We ran r2SCAN on HgBaO2 [R-3m, rhombohedral] and found that its formation energy is -1.79 eV per atom.